We ran GGA-PBEsol on a neutral chlorine vacancy defect in cubic calcium dichloride (space group No. 225) (chlorine-rich, 24 atoms/cell) and found that its formation energy is 4.33 eV.
We ran PET-MAD-S 1.6 (machine-learned potential) on a neutral yttrium antisite on the lead site in MgAgAs-type YAuPb (24 atoms per supercell, pure elements as reference) and found that its formation energy is 1.10 eV.
We ran MACE-MPA-0 (machine-learned potential) on a neutral titanium vacancy defect in orthorhombic O4 Ta1 Ti1 (space group No. 65) (24 atoms per supercell, pure elements as reference) and found that its formation energy is 3.41 eV.
We ran MACE-MPA-0 (machine-learned potential) on a neutral Al vacancy (site 1 of 6) in Al2PAs (space group Cm) (48-atom cell, from the pure elements) and found that its formation energy is 3.68 eV.
When a neutral bismuth antisite on the antimony site in a sheet of Bi4 Sb2 Te9 (30 atoms per supercell, pure elements as reference) is calculated with r²SCAN, the formation energy is -0.35 eV.
We ran PET-OMat-S (machine-learned potential) on a neutral Al vacancy in TiAl (space group P-6m2) (36-atom cell, Al-rich) and found that its formation energy is 2.45 eV.
When a neutral hafnium vacancy defect (site 3 of 5) in monoclinic Ge1 Hf5 N8 (space group No. 6) (28 atoms per supercell, pure elements as reference) is calculated with GGA-PBE (remark: doubtful: it includes the strain energy of another functional's geometry), the formation energy is 9.85 eV.
When a neutral N vacancy (site 5 of 8) in Sn3Ge3N8 (space group Pm) (28-atom cell, from the pure elements) is calculated with PET-OMat-S+D3(BJ) (machine-learned potential), the formation energy is 2.32 eV.
We ran GGA-PBEsol on a neutral Se vacancy (site 2 of 2) in Pt4TeS3Se4 (space group P3) (36-atom cell, from the pure elements) (remark: doubtful) and found that its formation energy is 1.35 eV.
We ran GGA-PBE on a neutral zinc vacancy defect (site 4 of 5) in monoclinic Mg1 O6 Zn5 (space group No. 8) (24 atoms per supercell, pure elements as reference) and found that its formation energy is 5.43 eV.
When a neutral nitrogen vacancy defect (site 6 of 6) in monoclinic ordered In0.5Ga0.5N (space group No. 8) (36 atoms per supercell, pure elements as reference) is calculated with LDA (remark: doubtful: it includes the strain energy of another functional's geometry), the formation energy is 2.55 eV.
We ran GGA-PBEsol on a neutral O interstitial in HfZnO3 (space group R32) (40-atom cell, from the pure elements) and found that its formation energy is 0.89 eV.